Simulation summary

We ran PBEsol on Al5 Ni3 (C2/m) ((001) biaxial strain, ε = -1.5%) and found that its volume is 12.8 Å^3/atom. When As1 Mg1 Pb2 Sb1 (Cmc2_1) is calculated with PBEsol (remark: doubtful: the gap is so narrow that the bands may be crossed or inverted), the calculated smallest valence-to-conduction band gap at the same k-point is 0.359 eV. When Ag1 Sc1 Se1 Te1 (P2/m) is calculated with r2SCAN, the formation energy is -1.09 eV/atom. When In1 Pt2 U1 (I4/mmm) ((001) biaxial strain, ε = +3%) is calculated with PBEsol, the lattice parameter a is 4.903 angstrom, the cell parameter along the c axis is 6.519 angstrom, the density ρ is 15.75 g cm⁻³, the average nearest-neighbour interatomic distance is 2.944 angstrom, the minimum first-shell distance around U is 2.944 angstrom and the first-shell U bond distance (max.) is 2.944 angstrom. We ran r2SCAN-L on CrIr4Rh2Pd (P-4m2) and found that its DOS near E_F (about ±0.2 eV) is 0.981 states/eV per atom, its spin polarisation near the Fermi level is 10.60 % and its largest local magnetic moment (spin contribution) is 1.595 μB. We ran AM05 on C1 Mn2 (C2/m) (AFM ↑↓↑↓) and found that its magnetization M is 0.00 μB per atom. We ran PBEsol on W2RuCo3 (R-3m) and found that its DOS near E_F (about ±0.2 eV) is 1.533 states/eV per atom and its spin polarisation near the Fermi level is -5.04 %. We ran r2SCAN+rVV10 on B2 C8 Hg1 N8 (P-3m1) (at p = 1 GPa) and found that its electron band mass is 1.24 m0. When C4 F6 (R-3m) (at p = 6 GPa) is calculated with rVV10 (remark: doubtful), the electron band mass is 2.91 m0. We ran MGGAC on Rb2PdH6 (Fm-3m) (remark: doubtful) and found that its orientationally averaged effective hole mass (harmonic average) is 4.567 m0. When Se6 Ta1 Ti1 Zr1 (P3m1) is calculated with HSE06, the DOS near E_F (about ±0.2 eV) is 0.290 states/eV per atom. We ran r2SCAN on La1 O2 Te1 Y1 (I4mm) ((001) biaxial strain, ε = -1.6%) and found that its volume is 20.4 Å^3/atom. When In1 Ni2 Ti2 (P4/mbm) is calculated with PET-OMat-S (machine-learned potential), the volume is 15.0 Å^3/atom. We ran r2SCAN on O12 Re1 U3 (Im-3m) ((110) biaxial strain, ε = +2.25%) and found that its volume is 17.3 Å^3/atom. When Bi4 S1 Sc5 (I4/mmm) (lattice fixed to that of Sc5Sb4S) is calculated with HLE17, the DOS near E_F (about ±0.2 eV) is 0.325 states/eV per atom. We ran HSE06 on Bi2 Hf3 Sb1 (Cmcm) and found that its DOS near E_F (about ±0.4 eV) is 0.405 states/eV per atom.